| crystal | case | functional | remark | molecular adsorption energy (negative if bound) [eV] |
|---|---|---|---|---|
| OH-terminated amorphous SiO2 (4.1 OH nm⁻²) | ZrCl4 adsorbed, 1.45 nm² periodic slab model | r2SCAN+rVV10 | not checked against measurements; one patch of a glass that a learned potential made; the slab has a lower form | -1.31 |
| amorphous Si3N4 with surface densities of 4.3 NH2 and 4.3 NH per nm² | (cyclopentadienyl)tris(dimethylamido)hafnium adsorbed on a full inhibitor layer of acetic acid (bound by AcOH + NH2* → C2H3O2* + NH3; 4.3 per nm²), less one molecule per cell,, 1.16 nm² periodic slab model | rev-vdW-DF2//r2SCAN+rVV10 | not checked against measurements; one patch of a glass that a learned potential made; the slab has a lower form | -0.72 |
| Ru(0001), with a quarter layer of O in hcp hollows (2×2) | tricarbonyl(2,3-dimethylbutadiene)ruthenium adsorbed, 1.01 nm² cell | rev-vdW-DF2//r2SCAN+rVV10 | not checked against measurements | -3.09 |
| clean (110) facet of W | MoCl5 adsorbed on a full inhibitor layer of 1-hexene (bound by BuCHCH2 → C6H11* + ½ H2; 3.4 per nm²), less one molecule per cell,, 1.48 nm² periodic slab model | optB88-vdW//r2SCAN+rVV10 | not checked against measurements | -2.44 |
| clean (100) facet of Cu | H2 adsorbed, 1.01 nm² periodic slab model | r2SCAN+rVV10 | - | -0.08 |
| bare TiN(100) | bis(cyclopentadienyl)ruthenium adsorbed on a full inhibitor layer of acetic acid (bound by AcOH → C2H3O2* + ½ H2; 5.6 per nm²), 1.78 nm² cell | r2SCAN+rVV10 | not checked against measurements | -0.55 |
| amorphous Al2O3 with 7.2 OH per nm² | bis(ethylcyclopentadienyl)ruthenium adsorbed on a full inhibitor layer of (dimethylamino)trimethylsilane (bound by SiMe3(NMe2) + H* → SiC3H9* + C2H7N; 2.7 per nm²), less one molecule per cell,, 1.11 nm² cell | ωB97M-V//r2SCAN+rVV10 | not checked against measurements; one patch of a glass that a learned potential made; the slab has a lower form | -1.07 |
| bare Mo(110) | dicarbonyl(methylcyclopentadienyl)(nitrosyl)molybdenum adsorbed on a full inhibitor layer of acetic acid (bound by AcOH → C2H3O* + O* + ½ H2; 3.9 per nm²), 1.54 nm² cell | optB88-vdW//r2SCAN+rVV10 | not checked against measurements | -0.90 |